Calculated properties

K2Ca2PAs (P4mm)
functional: SCAN0
computed largest energy gap near the Fermi level: 3.137 eV
computed HOMO-LUMO energy gap ΔE_HL: 3.137 eV

Cs2OsO4 (I-42m)
functional: r2SCAN
mean atomic volume: 28.7 Å^3/atom

CdZn2SSe2 (Cm)
functional: HSE06
mean atomic volume: 23.9 Å^3/atom

Y5PtTe4 (I4/mmm), (110) surface, 8.9 Å thick film
functional: PBEsol
surface energy σ: 0.59 J m⁻²

In5Ga2P7 (P1), Pb substituting for In (site 3 of 5), 1 in 10
functional: PBEsol
computed largest energy gap near the Fermi level: 0.366 eV
computed HOMO-LUMO energy gap ΔE_HL: 0.000 eV

V7Rh (I4/mmm)
functional: rMS-RPBEl
remark: doubtful: it includes the strain energy of another functional's geometry
E_form: -0.22 eV/atom

Zr5Fe2Pd (I4/mcm), Ni substituting for Fe, 1 in 8
functional: PBEsol
substitution energy E_sub: -0.42 eV

Pd4Al7Co (Fd-3m), dopants far apart
functional: PBEsol
remark: doubtful
energy change ΔE on forming the pair from isolated defects: 0.189 eV